Simulation summary

Q: What does MACE-MPA-0+D3(BJ) (machine-learned potential) give for Al substituting for Sn (next to 5 Se and 1 Te) in Sn2Se3Te in Pm (1 in 8)?
A: The substitution energy is -0.68 eV.